formula, symmetry, case, theory, remark, result
alpha-molybdenum diboride, "P6/mmm, no. 191", +1.5% biaxial strain parallel to (11-20), r2SCAN+D3(BJ), -, DOS within ~0.2 eV of EF 0.484 states/eV per atom; average Fermi velocity 6.607 10⁵ m/s; strain energy per atom 7.756 meV/atom; avg. in-plane stress (+ = tension) 9.385 GPa
Pd8SbP2, C2/m, -, r2SCAN+SOC, -, DOS within ~0.4 eV of EF 0.367 states/eV per atom
V3Ru4Zn, R-3m, -, optB86b-vdW, doubtful: it includes the strain energy of another functional's geometry, formation energy per atom -0.3 eV per atom
cubic Pd3Al, "Pm-3m, no. 221", -, r²SCAN, -, V/N 15 Å3/atom
hexagonal Ta2VN3, "P-6, no. 174", -, GGA-PBEsol, -, V/N 11 Å3/atom
C9H8ClNO3, P-1, at 6 GPa, HSE06+D3, -, me* 2.07 m0
cubic PtSbS, "P213, no. 198", -, MS-PBEl, -, reflectance (589 nm) 40.37 %; refractive index at 589 nm 3.535; 589 nm extinction coefficient 1.774; refractive index at 193 nm 1.904; 193 nm extinction coefficient 2.183
rhombohedral LiOsI6, "R-3m, no. 166", at 1 GPa, GGA-PBEsol, -, DOS within ~0.2 eV of EF 1.150 states/eV per atom; spin polarization near EF -7.11 %; highest spin moment of any atom 1.149 μ_B